According to hybrid DFT (HSE06), HfTiNS [P-3m1] has a density of states within about 0.2 eV of the Fermi energy of 0.333 states/eV per atom. At the optB88-vdW level, TaNb2C [P63/mmc] shows a density of states within about 0.2 eV of the Fermi energy of 0.952 states/eV per atom. According to SCAN+rVV10, Mn6InGaC2 [Fm-3m] (+2% uniaxial strain along [001]) has a density of states within about 0.2 eV of the Fermi energy of 0.451 states/eV per atom, a spin polarisation in the vicinity of the Fermi level of -48.44 % and a highest spin magnetic moment among all atomic sites of 3.438 Bohr magnetons. At the WC level, Sc2RuIn [P4/mmm] (at a pressure of 6 GPa) shows a density of states within about 0.2 eV of the Fermi energy of 0.355 states/eV per atom and an average Fermi velocity of 5.482 10⁵ m/s. According to AM05, Mn3Rh [Pm-3m] (under biaxial strain of +2.25% in the (001) plane) has a density of states within about 0.2 eV of the Fermi energy of 1.452 states/eV per atom, an average Fermi velocity of 3.056 10⁵ m/s and a highest spin magnetic moment among all atomic sites of 0.006 Bohr magnetons. Experiment gives unstrained Mn3Rh (cubic, Pm-3m) an ordered moment of 3.5 μB (for Mn, 4.2 K). According to WC, SrRh2Sn2 [I4/mmm] (with the lattice vectors of SrAg2Sn2) has a density of states within about 0.2 eV of the Fermi energy of 0.783 states/eV per atom. According to DFT (r2SCAN), MgSn5 [P-62m] (+1.5% uniaxial strain parallel to [0001]) has a density of states within about 0.2 eV of the Fermi energy of 0.481 states/eV per atom and a uniaxial stress (+ tensile, − compressive) of 1.006 GPa. At the rev-vdW-DF2 level, BaPdZn2Al [Imm2] (at a pressure of 2 GPa) shows a density of states within about 0.2 eV of the Fermi energy of 0.517 states/eV per atom. At the DFT (r2SCAN) level, HfTaW4 [Cmmm] shows a density of states within about 0.2 eV of the Fermi energy of 0.610 states/eV per atom, a free-carrier plasma energy averaged over all directions of 5.683 eV and a direction-averaged ρλ of 9.973 10⁻¹⁶ Ω m². According to DFT-LDA, WC-type NbN [P-6m2] (-2% uniaxial strain along [11-20]) has a density of states within about 0.2 eV of the Fermi energy of 0.119 states/eV per atom, an E(ε) − E(0) of 7.705 meV atom⁻¹ and a uniaxial stress (+ tensile, − compressive) of -11.54 GPa. At the DFT (r2SCAN) level, PdMn8 [I4/mmm] (remark: doubtful: a missing or small moment may come from starting with too little spin, or none) shows a density of states within about 0.2 eV of the Fermi energy of 1.174 states/eV per atom. At the r2SCAN+rVV10 level, ordered RaFe2As0.5P1.5 [Amm2] shows a density of states within about 0.2 eV of the Fermi energy of 0.507 states/eV per atom. According to DFT (PBEsol), Mg3Sc4Ru [P4/mmm] has a density of states within about 0.2 eV of the Fermi energy of 0.830 states/eV per atom, an arithmetic mean of the Voigt and Reuss shear moduli of 33.96 GPa, a VRH Young's modulus of 85.99 GPa, an elastic stiffness c11 of 134.3 GPa, an elastic stiffness c12 of 25.58 GPa and an elastic stiffness c13 of 48.45 GPa. At the AM05 level, HfFeIrIn [F-43m] shows a density of states within about 0.2 eV of the Fermi energy of 0.276 states/eV per atom and an average Fermi velocity of 2.419 10⁵ m/s. According to TASK, ordered ZnSe0.5Te0.5 [P4/mmm] has a density of states within about 0.2 eV of the Fermi energy of 0.243 states/eV per atom and an average Fermi velocity of 4.825 10⁵ m/s. According to MS1, CaIr2SiGe [I4mm] (under biaxial strain of +1% in the (100) plane) has a density of states within about 0.2 eV of the Fermi energy of 0.263 states/eV per atom, an E(ε) − E(0) of 2.840 meV atom⁻¹ and an average of the two in-plane principal stresses (tension taken as positive) of 2.595 GPa. According to DFT (r2SCAN), Cu4P [I4/m] has a density of states within about 0.2 eV of the Fermi energy of 0.279 states/eV per atom. According to hybrid DFT (HSE06), ZrNbSb [I4/mmm] (under biaxial strain of -2% in the (100) plane) has a density of states within about 0.2 eV of the Fermi energy of 0.409 states/eV per atom, an E(ε) − E(0) of 6.185 meV atom⁻¹ and an average of the two in-plane principal stresses (tension taken as positive) of -2.713 GPa. According to DFT (r2SCAN), BaYPt2 [Amm2] has a density of states within about 0.2 eV of the Fermi energy of 0.455 states/eV per atom, an average Fermi velocity of 4.921 10⁵ m/s, a free-carrier plasma energy averaged over all directions of 3.630 eV and a direction-averaged ρλ of 21.72 10⁻¹⁶ Ω m². At the DFT (PBEsol) level, ZrSi2 [Cmcm] (under biaxial strain of -1% in the (001) plane) shows a density of states within about 0.2 eV of the Fermi energy of 0.209 states/eV per atom, an E(ε) − E(0) of 2.639 meV atom⁻¹ and an average of the two in-plane principal stresses (tension taken as positive) of -2.628 GPa. At the r2SCAN+D3(BJ)-ATM level, Ti5WAu2 [P-4m2] shows a density of states within about 0.2 eV of the Fermi energy of 0.725 states/eV per atom. At the rMS-RPBEl level, Ir2Ni [P-3m1] (+2% uniaxial strain along [11-20]) shows a density of states within about 0.2 eV of the Fermi energy of 1.095 states/eV per atom, an average Fermi velocity of 4.389 10⁵ m/s, a spin polarisation in the vicinity of the Fermi level of -12.34 % and a highest spin magnetic moment among all atomic sites of 0.370 Bohr magnetons. At the DFT-LDA level, PbSi3C3Sn [Pm] shows a density of states within about 0.2 eV of the Fermi energy of 0.297 states/eV per atom. At the hybrid DFT (HSE06) level, MnPtAg [I4mm] shows a density of states within about 0.2 eV of the Fermi energy of 0.294 states/eV per atom, a spin polarisation in the vicinity of the Fermi level of -7.32 % and a highest spin magnetic moment among all atomic sites of 4.380 Bohr magnetons. At the DFT (PBEsol) level, delafossite PdCoO2 (+0.75% uniaxial strain parallel to [1-100]) shows a density of states within about 0.2 eV of the Fermi energy of 0.163 states/eV per atom, an average Fermi velocity of 5.247 10⁵ m/s, an E(ε) − E(0) of 0.451 meV atom⁻¹ and a uniaxial stress (+ tensile, − compressive) of 1.900 GPa. At the hybrid DFT (HSE06) level, MgPtP [P-6m2] (with the lattice vectors of MgNiP) shows a density of states within about 0.2 eV of the Fermi energy of 0.234 states/eV per atom and an average Fermi velocity of 11.90 10⁵ m/s. At the hybrid DFT (HSE06) level, L10 MnRh [P4/mmm] shows a density of states within about 0.2 eV of the Fermi energy of 0.486 states/eV per atom, a spin polarisation in the vicinity of the Fermi level of 18.70 % and a highest spin magnetic moment among all atomic sites of 4.311 Bohr magnetons. Measurements on it find an ordered moment of 2.3 μB (tetragonal CuAu (L1_0) type, for Mn, 77 K, neutron diffraction). At the DFT (r2SCAN) level, Zr6FeIn2 [P-62m] shows a density of states within about 0.2 eV of the Fermi energy of 1.127 states/eV per atom. According to r2SCAN+rVV10, ScPtC2 [P4/nmm] has a density of states within about 0.2 eV of the Fermi energy of 0.263 states/eV per atom. At the DFT (r2SCAN) level, C54-TiSi2 (-2.4% uniaxial strain parallel to [100]) shows a density of states within about 0.2 eV of the Fermi energy of 0.348 states/eV per atom, an E(ε) − E(0) of 8.482 meV atom⁻¹ and a uniaxial stress (+ tensile, − compressive) of -8.436 GPa. At the WC level, ZnNi4AlP [P4/mmm] shows a density of states within about 0.2 eV of the Fermi energy of 0.668 states/eV per atom. At the PBEsol+SOC level, cubic Laves phase LaPt2 shows a density of states within about 0.2 eV of the Fermi energy of 0.410 states/eV per atom.